| Crystal | Space group | Method | Calculated E_gap [eV] |
|---|---|---|---|
| K3Na(NO3)4 | R3 | r²SCANh | 3.64 |